{"compound": "aminated (001)-oriented monoclinic HfO2 with surface densities of 3.8 nm⁻² for bridging NH2 and 3.8 nm⁻² for bridging OH", "system": "surface Hf atom (bonded to 6 O, and to O of the adsorbate; 1.6 Å below the adsorbate-free surface's top heavy atom) beside reacted acetic acid (split into C2H3O2 (on Hf) and H (on N)), 0.95 nm⁻² coverage", "method": "r2SCAN on r2SCAN+rVV10 geometries", "remark": "the surface is metastable, as it has a lower form; other products may be lower", "Bader charge of Hf (ground state) [e]": 2.65, "Bader charge of Hf (with the core hole, counting its charge) [e]": 2.79}